| formula | space group | case | functional | remark | result |
|---|---|---|---|---|---|
| tetragonal Al1 K1 O4 Sn1 | No. 82 | - | PBEsol+D3(BJ) | - | formation energy from the elements -2.10 eV/atom |
| hexagonal Cu1 K1 Se1 | No. 194 | - | DFT-r2SCAN | - | minimum optical phonon frequency ω_min at the Γ point (imaginary modes negative) 45.52 1/cm; direction-averaged lattice contribution to the thermal conductivity at 300 K 3.100 W m⁻¹ K⁻¹; lattice thermal conductivity κ_⊥ (normal to c) at 300 K 3.877 W m⁻¹ K⁻¹; lattice thermal conductivity parallel to c (300 K) 1.547 W m⁻¹ K⁻¹; mean κ_lat of the monoisotopic crystal at T = 300 K 3.148 W m⁻¹ K⁻¹ |
| cubic Cu1 Ni1 P1 | No. 216 | - | PBEsol+DMFT | - | long-time d-shell moment in the paramagnet (maximum over sites) 0.075 Bohr magnetons; highest instantaneous on-site magnetic moment of the d electrons 0.995 Bohr magnetons; ratio of the quasiparticle effective mass to the band mass 1.241 |
| rhombohedral gadolinium nickelate | No. 167 | - | DFT-HSE06 | - | computed energy band gap 0.00 eV |
| orthorhombic Ba1 Cd1 Sn1 | No. 44 | - | DFT-PBEsol | - | V/N 30.5 A^3/atom |
| monoclinic Nb1 O7 Sn2 Ta1 | No. 8 | +1% uniaxial strain along [001] | DFT-r2SCAN | - | mean strain normal to the load axis -0.299 % |
| Sr2ZnAlIn2 | P1 | - | DFT (LDA) | - | DOS within ~0.4 eV of E_F 0.389 states/eV per atom |
| cubic Cl1 Cs3 O4 Te1 | No. 215 | - | DD-r2SCANH | - | computed energy band gap 7.23 eV |
| triclinic La2 Mo1 O6 Y1 | No. 1 | - | DFT-r2SCAN | not the ground state | formation energy from the elements -3.23 eV/atom |
| trigonal Al1 As2 B5 N4 | No. 156 | - | DFT-HSE06 | - | DOS within ~0.4 eV of E_F 0.072 states/eV per atom |
| trigonal Ge2 Mg1 Sr1 Zn2 | No. 164 | - | DFT-PBEsol | - | minimum optical phonon frequency ω_min at the Γ point (imaginary modes negative) 39.65 1/cm |
| orthorhombic ordered Nb3Mo1.5W0.5 | No. 38 | - | DFT-r2SCAN | - | mean interatomic distance between tungsten and its 8 nearest neighbouring atoms 2.787 Å |
| orthorhombic Mg3 Zr1 | No. 65 | - | BLYP | - | DOS within ~0.2 eV of E_F 0.822 states/eV per atom; mean carrier speed at the Fermi energy 3.583 10⁵ m/s |
| tetragonal Ge1 Li2 Ra1 Se4 | No. 121 | +1.6% biaxial strain in the (001) plane, other dimensions held | DFT-r2SCAN | without LO-TO splitting | highest optical phonon frequency at Γ 278 1/cm |
| tetragonal ordered Ge0.5Si0.5C | No. 115 | at 4 GPa | DD-r2SCANH | - | computed energy band gap 2.56 eV |
| SrCdSSe | R3m | - | DFT (LDA) | doubtful: the result may owe much to the strain of another method's geometry | computed min. direct gap 1.496 eV |